Calculated properties

Q: What does r2SCAN+rVV10 give for CdGaAsO (space group P1, no. 1)?
A: The magnetic moment is 0.0 Bohr magnetons per atom.

Task: estimate the r2SCAN result for BaY₂SnSe₆ (space group P2₁/m, no. 11).
Answer: D_calc 5.35 g cm⁻³, decomposition energy ΔEd (compound minus competing phases) 78 meV atom⁻¹ and crystal binding energy relative to isolated atoms 4.54 eV/atom

Q: What does PBEsol give for TaVRu₂ (space group I4/mmm, no. 139)?
A: The rigidity modulus is 68 GPa and the E is 188 GPa.

Task: estimate the r2SCAN result for NbVO₅ (space group C2/m, no. 12).
Answer: magnetic moment 0.0 Bohr magnetons per atom